First-principles data

1. Hf6NTe2 (P21): DFT (r2SCAN) formation energy -0.76 eV per atom
2. Os3Se8 (R-3): DFT (r2SCAN) computed band gap 0.00 eV
3. CdZnGa3As3Se2 (Cm): r²SCAN+rVV10 formation energy -0.55 eV per atom
4. orthorhombic NH4Cd2F5 (#59): r²SCAN+rVV10 energy above competing phases 29 meV/atom
5. (111)-oriented cubic PtNi7 surface (#225): DFT (r2SCAN) (remark: on the Ni side of (111), next to Ni) barrier to splitting adsorbed N2 in r2SCAN 1.97 eV, barrier to splitting gaseous N2 in r2SCAN 1.46 eV, energy of N2's fragments side by side in r2SCAN 0.39 eV, transition-state energy for splitting N2 in r2SCAN 1.460 eV
6. monoclinic Pt2Sb3Te (#4), temperature: 1200: PET-MAD, by classical dynamics mean linear thermal expansion from 300 K to 1200 K in dynamics under a universal potential 9.6 10⁻⁶/K
7. tetragonal Ga2MgGeP4 (#121): DFT (r2SCAN) net magnetic moment 0.00 μB per atom
8. orthorhombic NiW2B2 (#71): DFT (r2SCAN) volume 10.2 Å³ per atom
9. tetragonal Bi2Sn3Pt4Zr5K2Te2 (#119): r²SCAN+rVV10 volume 25.7 Å³ per atom
10. (10-11)-oriented rhombohedral InTa36Si17C18 surface (#160): DFT (r2SCAN) surface energy 2.26 J/m²
11. Cu2Ga2Te3Se (C2), (11-1) surface, against: TiO2: r²SCAN+rVV10 semilocal ionisation energy 4.84 eV, semilocal electron affinity 4.16 eV
12. monoclinic GaScCu2O4 (#10): hybrid DFT (HSE06) computed least direct gap 3.06 eV, density 5.33 g/cm³, energy above competing phases 36 meV/atom